Calculated properties

With DFT (r2SCAN), we obtain for hexagonal Mg-Hf-Zn compound MgHfZn4 (space group No. 191) a distance between nearest zinc atoms of 2.48 Å, a Hf–Zn nearest-neighbor distance of 2.87 Å and a Mg–Zn nearest-neighbor distance of 2.99 Å.
With DFT (r2SCAN), we obtain for Cs4Pd(PO4)2 (space group P-1) a P–O nearest-neighbor distance of 1.51 Å, a Pd–O nearest-neighbor distance of 2.03 Å and a Cs–O nearest-neighbor distance of 3.01 Å.
With r2SCAN+rVV10, we obtain for orthorhombic cesium palladium hydride CsPdH (space group No. 63) a Pd–H nearest-neighbor distance of 1.73 Å and a Cs–H nearest-neighbor distance of 3.08 Å.
With DFT (r2SCAN), we obtain for hexagonal Mg-In-Ga compound MgInGa (space group No. 189) a Mg–Ga nearest-neighbor distance of 2.77 Å and an In–Ga nearest-neighbor distance of 2.90 Å.
Calculations on monoclinic sodium vanadium chloride NaV2Cl8 (space group No. 12) with r2SCAN+U+rVV10 yield a V–Cl nearest-neighbor distance of 2.16 Å and a Na–Cl nearest-neighbor distance of 2.76 Å.
With DFT (r2SCAN), we obtain for orthorhombic silver gold arsenide Ag14AuAs (space group No. 38) a distance between nearest silver atoms of 2.89 Å, an Ag–As nearest-neighbor distance of 2.89 Å and an Ag–Au nearest-neighbor distance of 2.91 Å.
Calculations on rhombohedral Y-Mn-Co compound Y2MnCo (space group No. 160) with r2SCAN+rVV10 yield a Mn–Co nearest-neighbor distance of 2.25 Å, an Y–Co nearest-neighbor distance of 2.89 Å and an Y–Mn nearest-neighbor distance of 2.95 Å.
With DFT (r2SCAN), we obtain for tetragonal Cr-Pt-Ag compound Cr2Pt9Ag (space group No. 123) a Cr–Pt nearest-neighbor distance of 2.72 Å, a distance between nearest platinum atoms of 2.74 Å and a Pt–Ag nearest-neighbor distance of 2.78 Å.
With DFT (r2SCAN), we obtain for tetragonal SrRu2GeP (space group No. 107) a Ru–P nearest-neighbor distance of 2.31 Å, a Ru–Ge nearest-neighbor distance of 2.43 Å and a Sr–Ge nearest-neighbor distance of 3.30 Å.
Calculations on tetragonal yttrium cobalt antimonide YCo4Sb2 (space group No. 136) with DFT (r2SCAN) yield a distance between nearest cobalt atoms of 2.39 Å, a Co–Sb nearest-neighbor distance of 2.57 Å and an Y–Sb nearest-neighbor distance of 3.04 Å.
With DFT (r2SCAN), we obtain for tetragonal Ba-Pd-Au-Ga compound Ba2Pd3AuGa4 (space group No. 115) an Au–Ga nearest-neighbor distance of 2.61 Å, a Pd–Ga nearest-neighbor distance of 2.61 Å and a Ba–Pd nearest-neighbor distance of 3.45 Å.
With r2SCAN+U, we obtain for monoclinic zinc nickel oxide ZnNi2O4 (space group No. 8) a Ni–O nearest-neighbor distance of 1.87 Å and a Zn–O nearest-neighbor distance of 1.93 Å.
With r2SCAN+rVV10, we obtain for tetragonal potassium palladium gold oxide K5PdAuO2 (space group No. 123) a Pd–O nearest-neighbor distance of 2.05 Å, a K–O nearest-neighbor distance of 2.50 Å and a K–Au nearest-neighbor distance of 3.70 Å.
With r2SCAN+rVV10, we obtain for orthorhombic cesium thallium copper selenide CsTlCu2Se2 (space group No. 63) a Cu–Se nearest-neighbor distance of 2.26 Å, a Tl–Cu nearest-neighbor distance of 3.07 Å and a Cs–Se nearest-neighbor distance of 3.66 Å.
With DFT (r2SCAN), we obtain for Ti3Mn2Fe (space group P4/mmm) a Ti–Fe nearest-neighbor distance of 2.58 Å and a Ti–Mn nearest-neighbor distance of 2.60 Å.
Calculations on tetragonal manganese vanadium oxide Mn3V2O8 (space group No. 82) with r2SCAN+U yield a V–O nearest-neighbor distance of 1.70 Å and a Mn–O nearest-neighbor distance of 2.07 Å.
With DFT (r2SCAN), we obtain for rhombohedral rubidium magnesium scandium fluoride Rb2Mg3ScF12 (space group No. 166) a Mg–F nearest-neighbor distance of 1.95 Å, a Sc–F nearest-neighbor distance of 2.01 Å and a Rb–F nearest-neighbor distance of 3.13 Å.
With DFT (r2SCAN), we obtain for orthorhombic cesium copper fluoride Cs2CuF4 (space group No. 64) a Cu–F nearest-neighbor distance of 1.91 Å and a Cs–F nearest-neighbor distance of 3.01 Å.
Calculations on triclinic cesium potassium cadmium oxide Cs2K2Cd3O5 (space group No. 2) with DFT (r2SCAN) yield a Cd–O nearest-neighbor distance of 2.15 Å, a K–O nearest-neighbor distance of 2.64 Å and a Cs–O nearest-neighbor distance of 2.84 Å.
Calculations on CsRb2TeF (space group P4/mmm) with r2SCAN+rVV10 yield a Rb–F nearest-neighbor distance of 2.78 Å, a Cs–F nearest-neighbor distance of 2.83 Å and a Cs–Te nearest-neighbor distance of 3.92 Å.
Calculations on orthorhombic radium phosphide Ra3P4 (space group No. 43) with r2SCAN+rVV10 yield a distance between nearest phosphorus atoms of 2.25 Å and a Ra–P nearest-neighbor distance of 3.22 Å.
Calculations on orthorhombic Ni8Ge2Si (space group No. 71) with DFT (r2SCAN) yield a Ni–Ge nearest-neighbor distance of 2.35 Å and a Ni–Si nearest-neighbor distance of 2.41 Å.
Calculations on orthorhombic SrCeCuSeS2 (space group No. 63) with DFT (r2SCAN) yield a Cu–S nearest-neighbor distance of 2.32 Å, a Cu–Se nearest-neighbor distance of 2.51 Å, a Ce–S nearest-neighbor distance of 2.85 Å and a Sr–S nearest-neighbor distance of 3.07 Å.
Calculations on tetragonal scandium nickel aluminum germanide Sc2Ni4AlGe3 (space group No. 115) with DFT (r2SCAN) yield a Ni–Ge nearest-neighbor distance of 2.25 Å, a Ni–Al nearest-neighbor distance of 2.38 Å and a Sc–Ge nearest-neighbor distance of 2.92 Å.
With DFT (r2SCAN), we obtain for tetragonal copper gold gallium selenide CuAuGa2Se4 (space group No. 82) a Cu–Se nearest-neighbor distance of 2.42 Å, a Ga–Se nearest-neighbor distance of 2.43 Å and an Au–Se nearest-neighbor distance of 2.59 Å.
Calculations on tetragonal Mg-Ga compound Mg3Ga2 (space group No. 127) with DFT (r2SCAN) yield a distance between nearest gallium atoms of 2.59 Å and a Mg–Ga nearest-neighbor distance of 2.78 Å.
Calculations on rhombohedral LuCmN2 (space group No. 166) with DFT (r2SCAN) yield a Lu–N nearest-neighbor distance of 2.40 Å and a dNN(Cm–N) of 2.49 Å.
With DFT (r2SCAN), we obtain for tetragonal Tl-Pb compound Tl3Pb4 (space group No. 139) a distance between nearest lead atoms of 3.41 Å and a Tl–Pb nearest-neighbor distance of 3.49 Å.
With DFT (r2SCAN), we obtain for monoclinic manganese iron aluminum carbide MnFe2AlC (space group No. 12) a Fe–C nearest-neighbor distance of 1.92 Å, a Mn–C nearest-neighbor distance of 1.95 Å and a Mn–Al nearest-neighbor distance of 2.64 Å.
Calculations on tetragonal La-Mg-In compound La4MgIn3 (space group No. 139) with DFT (r2SCAN) yield a La–In nearest-neighbor distance of 3.40 Å and a La–Mg nearest-neighbor distance of 3.44 Å.
With DFT (r2SCAN), we obtain for hexagonal magnesium aluminum boride Mg3AlB8 (space group No. 191) a distance between nearest boron atoms of 1.76 Å, an Al–B nearest-neighbor distance of 2.36 Å and a Mg–B nearest-neighbor distance of 2.46 Å.
With DFT (r2SCAN), we obtain for tetragonal Ca-La-In compound CaLa5In4 (space group No. 123) a La–In nearest-neighbor distance of 3.38 Å and a Ca–La nearest-neighbor distance of 3.80 Å.